Simulation summary

compound & symmetry & case & theory & density of states within about 0.4 eV of the Fermi energy [states/eV per atom] \\
\hline
Ti$_8$C$_3$N$_4$ & C2/m, No. 12 & $\mathrm{Si_{C}}$ defect (site 2 of 2), 1/6 substitution & DFT (PBEsol) & 0.364 \\
Ni3Al8 & C2/m & Au substituting for Ni (next to 12 Al), 1 in 9 & OFR2 & 0.473 \\